Calculated properties

compound & symmetry & system & theory & result \\
\hline
AlVO4 & P42/mmc & - & DFT (r2SCAN) & enthalpy of formation -2.82 eV per atom \\
NbOBrF & C2 & - & hybrid DFT (HSE06) & calculated bandgap 1.53 eV \\
NiGeS & P2$_1$3 & - & DFT (r2SCAN) & mean atomic volume 14.8 Å³ per atom \\
NaYO$_2$ & P6$_3$/mmc & - & a calculation of effective masses (r2SCAN on HSE06's structure, without spin-orbit coupling) & mean hole effective mass m$_h$* 2.10 mₑ; DOS effective mass of electrons m$_{de}$ 0.46 mₑ; m*$_e$ along the lightest axis 0.46 mₑ; effective electron mass m$_n$* in the direction of largest mass 0.48 mₑ; vertical energy gap from the conduction band edge to the next band up 1.69 eV; DOS effective mass m$_d$* for holes 7.96 mₑ \\
CaLa$_3$ON$_3$ & Pmm2 & - & G0W0 from r2SCAN & lowest direct E$_g$^QP (G0W0 from r2SCAN) 1.35 eV; direct QP gap minus fundamental QP gap (G_0W_0 from r2SCAN) 0.00 eV \\
BeICl & Immm & temperature: 300, bands: hse06, carriers: holes, doping: 19 & r2SCAN's bands fitted to HSE06's (with spin-orbit coupling) & band-gap energy of the bands employed, from HSE06 with spin-orbit coupling (SOC) 5.22 eV \\
Y$_6$C$_3$I$_7$ & Cm & - & DFT (PBE) & ρ 5.03 g/cm^3; decomposition energy ΔE$_d$ (compound minus competing phases) 10 meV/atom; cohesive energy 4.67 eV per atom; electronic DOS g(E$_F$) 0.20 per eV per atom \\
Sc$_4$NiPt$_3$ & Im-3m & - & r2SCAN, from the optical spectrum & Drude plasma energy ħω_p 6.67 eV \\
CeGeO$_4$ & I4$_1$/a & - & the Bethe-Salpeter equation (on r2SCAN's bands) & Bethe-Salpeter binding energy E$_b$ of the first singlet exciton 0.684 eV; splitting between the lowest singlet and the lowest bright exciton 2 meV; total oscillator strength density of the lowest-lying bright exciton 0.09 per nm³; polarization-maximized oscillator strength of the lowest bright excitonic transition 0.3 per nm³; E(S$_1$) − E(T$_1$) 38.8 meV \\
Li$_2$TiS$_3$ & C2/m & - & r2SCAN+rVV10 & calculated Kane energy parameter of the lowest vertical band-to-band transition 0.00 eV; calculated absorption onset offset E$_{onset}$ − E$_g$ 0.37 eV \\
Be2GeO4 & P21/c & - & hybrid DFT (HSE06) & enthalpy of formation -2.33 eV per atom \\
LiTa2S4 & P-3m1 & - & DFT (r2SCAN) & net magnetic moment μ 0.00 μB/atom \\
K$_2$NaBP$_2$ & Immm & - & DD-r2SCANH & lowest direct band-to-band transition energy minus band gap in DD-r2SCANH 0.47 eV \\
CsNaBe$_2$Cl$_6$ & P1 & - & DD-r2SCANH with spin-orbit coupling & calculated bandgap 9.38 eV \\
KBaCeTaO$_6$ & F-43m & - & hybrid DFT (HSE06) & calculated min. direct gap 3.97 eV \\
AgReO$_2$F$_4$ & P-42$_1$m & - & r2SCAN+rVV10 & calculated bandgap 1.98 eV \\
LaMg$_2$Si$_2$ & P4/mmm & - & DFT (PBEsol) & ρ(300 K) for 8 nm × 8 nm wire 40.6 μΩ-cm \\
LiIrSe2 & P-3m1, no. 164 & - & hybrid DFT (HSE06) & calculated min. direct gap 1.81 eV \\
Dy$_2$Pd$_3$PbBi & R3m & - & DFT (r2SCAN) & mean atomic volume 22.1 Å³ per atom \\
KGeBr$_2$F & P2$_1$/m & - & r2SCAN+rVV10 & ρ 3.16 g/cm^3; decomposition energy ΔE$_d$ (compound minus competing phases) 69 meV/atom; cohesive energy 3.39 eV per atom \\
BaW$_2$P$_2$ & Amm2 & - & DFT (PBE) & ρ 7.57 g/cm^3; decomposition energy ΔE$_d$ (compound minus competing phases) 34 meV/atom; cohesive energy 5.68 eV per atom; electronic DOS g(E$_F$) 0.43 per eV per atom \\
CaSiBr & P-3m1 & - & r2SCAN+rVV10 & net magnetic moment μ 0.00 μB/atom \\
HfAsI & Pmmn & - & HSE06+D3 & net magnetic moment μ 0.00 μB/atom \\
NaGeH(OH) & R-3m & - & DFT (r2SCAN) & r2SCAN-calculated ε$_{inf}$ 4.76 \\
HgNbO3 & I4122 & gap: HSE06 & the Bethe-Salpeter equation (on r2SCAN's bands, from HSE06's gap) & energy of the lowest optically active exciton (with E$_g$ from HSE06) 3.63 eV \\
Na3LuTiO5 & C2/m & - & DD-r2SCANH with spin-orbit coupling & lowest direct band-to-band transition energy minus band gap in DD-r2SCANH 0.00 eV \\
LiPt & P-6m2 & - & phonons alone in r2SCAN, at 300 K & mean free path of conduction electrons at 300 K with the r2SCAN meta-GGA 25.7 nm \\
RbSbCl6 & C2/c & - & r2SCAN+rVV10 & mean atomic volume 27.3 Å³ per atom \\
Tl$_3$SeCl & P3m1 & - & r2SCAN+rVV10 & ρ 7.49 g/cm^3; cohesive energy 2.84 eV per atom \\
RbGeIO$_6$ & P312 & - & DFT (r2SCAN) & net magnetic moment μ 0.00 μB/atom \\
Na2ZrTeO6 & P21/c & - & DFT (r2SCAN) & calculated min. direct gap 3.52 eV \\
Ga$_3$As$_2$SCl & R3m & - & vdW-DF3-opt2 & enthalpy of formation -0.55 eV per atom \\